Computed values

Compound	Case	Theory	Shortest Sb-Sb distance in the cluster [angstrom]	Shortest adsorbate–Ge(surface) distance [angstrom]	Q_Bader of the cluster [e]	m_s of the cluster (Hirshfeld, net) [μ_B]	E_adh, frozen free-cluster reference (positive = bound) [eV]
2-atom Sb cluster on the bare, p(2×2)-reconstructed Ge(100) surface with buckled dimers	most stable flat-lying geometry	r2SCAN+rVV10	2.86	2.68	0.13	0.0	4.30